Calculated properties

With DFT (r2SCAN), we obtain for KLiFe2O4 (P-62c) a volume of 15.4 Å³/atom.
Calculations on Ba1 Cu1 La1 O5 Tl1 (#5) with DFT (r2SCAN) yield a volume of 15.0 Å³/atom.